First-principles data

P21/c monoclinic phase of ZrO2 with Sn dopants occupying 6.25% of cation sites, epitaxially strained to the (111) plane of the polar phase at -2% biaxial strain, in its own lowest-energy orientation, single Zr30Sn2O64 SQS | r2SCAN+rVV10 (remark: the monoclinic phase is strongly distorted) | mean Born effective charge on Sn atoms: 4.47 e | mean Born effective charge on Zr atoms: 5.32 e | mean Born effective charge on O atoms: -2.63 e